Pd5AgTe in P4/mmm, #123 by HISS (remark: without LO-TO splitting) => ω_max(Γ) 216 cm⁻¹
IrCuMg4 in P4/mmm by DFT (r2SCAN) => V/N 20.1 A^3/atom
Ga2Al3As3Sb2 in Imm2, #44, -1.5% (001) biaxial strain by DFT (r2SCAN) => strain energy per atom 3.875 meV atom⁻¹, mean in-plane stress (negative in compression) -1.666 GPa
TiTaC in P21/m, #11 by vdW-DF2 => D(E) averaged from about 0.2 eV below to about 0.2 eV above EF 0.840 states/eV per atom